formula & space group & case & experiment & method & result \\
\hline
Ti$_{2}$Si & I4/mcm, tetragonal & - & - & HSE06 & electronic density of states near the Fermi level (within about 0.2 eV) 0.341 states/eV per atom \\
Nb$_{6}$RhAu & Pm$\bar{3}$, cubic & - & - & BLYP & electronic density of states near the Fermi level (within about 0.2 eV) 1.091 states/eV per atom \\
RhPdZnAl & P4mm, tetragonal & 3 GPa & - & HSE06 & electronic density of states near the Fermi level (within about 0.2 eV) 0.208 states/eV per atom; ⟨v$_{F}$⟩ 8.201 10⁵ m/s \\
TiVN & P4/nmm, tetragonal & - & - & SCAN & electronic density of states near the Fermi level (within about 0.2 eV) 0.447 states/eV per atom \\
LaPtGe$_{2}$Sn & I4mm, tetragonal & - & - & LDA & electronic density of states near the Fermi level (within about 0.2 eV) 0.281 states/eV per atom \\
SrPt$_{3}$Tl$_{2}$ & P6/mmm, hexagonal & - & - & PBEsol & electronic density of states near the Fermi level (within about 0.2 eV) 0.290 states/eV per atom; G$_{Hill}$ 47.10 GPa; Hill Young's modulus E$_{H}$ 124.5 GPa; elastic tensor component C$_{11}$ 172.6 GPa; elastic tensor component C$_{12}$ 65.88 GPa; elastic tensor component C$_{13}$ 87.96 GPa \\
TaNiCuSi$_{2}$ & I$\bar{4}$m2, tetragonal & - & - & PBEsol & electronic density of states near the Fermi level (within about 0.2 eV) 0.215 states/eV per atom; G$_{Hill}$ 74.35 GPa; Hill Young's modulus E$_{H}$ 198.8 GPa; elastic tensor component C$_{11}$ 261.4 GPa; elastic tensor component C$_{12}$ 185.0 GPa; elastic tensor component C$_{13}$ 160.1 GPa \\
HfZr2B6 & P6/mmm & - & - & HSE12 & electronic density of states near the Fermi level (within about 0.2 eV) 0.082 states/eV per atom; G$_{Hill}$ 265.1 GPa; Hill Young's modulus E$_{H}$ 592.8 GPa; elastic tensor component C$_{11}$ 632.5 GPa; elastic tensor component C$_{12}$ 55.92 GPa; elastic tensor component C$_{13}$ 118.7 GPa \\
Ag$_{2}$InSnSb$_{2}$ & R3m, rhombohedral & -2.25% [0001] uniaxial strain, lateral dimensions fixed & - & HSEsol & electronic density of states near the Fermi level (within about 0.2 eV) 0.272 states/eV per atom; elastic strain energy 3.094 meV/atom; uniaxial stress (tension positive) -1.803 GPa \\
LaRu2SiAs & I4mm & - & - & AM05 & electronic density of states near the Fermi level (within about 0.2 eV) 0.445 states/eV per atom \\
TiPtGe & P63mc & - & - & HSE06 & electronic density of states near the Fermi level (within about 0.2 eV) 0.266 states/eV per atom; G$_{Hill}$ 61.73 GPa; Hill Young's modulus E$_{H}$ 163.6 GPa; elastic tensor component C$_{11}$ 296.9 GPa; elastic tensor component C$_{12}$ 172.7 GPa; elastic tensor component C$_{13}$ 98.30 GPa \\
MnTe$_{2}$ & P$\bar{3}$m1, trigonal & - & MnTe2 (cubic, Pa-3): ordered moment = 5 μB (for Mn, 4.2 K) & r²SCAN+rVV10 & electronic density of states near the Fermi level (within about 0.2 eV) 0.396 states/eV per atom; ⟨v$_{F}$⟩ 6.261 10⁵ m/s; spin polarisation near the Fermi level 66.76 %; largest single-site spin moment (m$_{max}$) 3.757 μB \\